With r²SCAN+rVV10, we obtain for the polar Pca2₁ phase of HfO2 with 6.25 cat.% La and 6.25 cat.% V (stress-free, one quasi-random Hf28La2V2O64 cell) an effective coordination number of La of 6.8, a mean La bond length of 2.374 angstrom, an effective coordination number of Hf of 6.5, a mean Hf bond length of 2.125 angstrom, an effective coordination number of V of 4.4 and a mean V bond length of 1.820 angstrom.
With r²SCAN+rVV10, we obtain for centrosymmetric orthorhombic (Pbcn) HfO2 with La dopants on 6.25% of the metal sites and dopant-compensating vacancies on 1.56% of the O sites (clamped to the polar phase's (111) plane at +3% biaxial strain, in its own lowest orientation, one quasi-random Hf30La2O63 cell) an effective coordination number of La of 6.2, a mean La bond length of 2.403 angstrom, an effective coordination number of Hf of 5.8, a mean Hf bond length of 2.096 angstrom, an effective coordination number of O of 2.9 and a mean O bond length of 2.103 angstrom.
Calculations on the polar Pca2₁ phase of HfO2 with 6.25 cat.% La and 6.25 cat.% P (stress-free, one quasi-random Hf28La2P2O64 cell) with r²SCAN+rVV10 (remark: the polar phase is strongly distorted) yield an effective coordination number of La of 6.7, a mean La bond length of 2.392 angstrom, an effective coordination number of Hf of 6.3, a mean Hf bond length of 2.118 angstrom, an effective coordination number of P of 4.0 and a mean P bond length of 1.553 angstrom.